First-principles data

ωB97X-D3(BJ) gives gaseous PbCl2⁺ (doublet, cation of: lead dichloride) a Pb Hirshfeld charge of 0.95 e, a Hirshfeld charge q(Cl) per atom of 0.03 e, a Hirshfeld ρ_s(Pb) of -0.01 and a spin population (Hirshfeld) of each chlorine atom of 0.51.